First-principles data

- M-fergusonite SmNbO4, using r2SCAN+D4 cell and atomic positions: DFT-r2SCAN (remark: of the electrons alone, at long wavelengths) refractive index 2.11, birefringence 0.109
- chalcopyrite CdSiAs2: DFT-PBEsol (remark: of the electrons alone, at long wavelengths) refractive index 3.72, birefringence 0.0272
- Ba2TbNbO6 (I4/m): DFT-PBE (remark: of the electrons alone, at long wavelengths) refractive index 2.20, birefringence 0.0192
- kyawthuite (BiSbO4) (C2/c): r2SCAN+D3 (remark: of the electrons alone, at long wavelengths) refractive index 2.23, birefringence 0.105
- scheelite-type KIO4: HSEsol (remark: of the electrons alone, at long wavelengths) refractive index 1.60, birefringence 0.0264; vs experiment: refractive index 1.6205 (tetragonal, at 589 nm)
- cubic BaSnO3: PBE0 (remark: of the electrons alone, at long wavelengths) refractive index 2.02, birefringence 0.000; vs experiment: refractive index 2.07
- CaV2O6 (C2/m), on the r2SCAN structure: r2SCAN with independent particles and HSE06's gap, at long wavelengths refractive index 1.99, birefringence 0.123
- wurtzite GaN (P63mc), on the r2SCAN structure: DFT-HSE06 (remark: on the structure from r²SCAN, of the electrons alone, at long wavelengths) refractive index 2.26, birefringence 0.0325; vs experiment: refractive index 2.4 (hexagonal)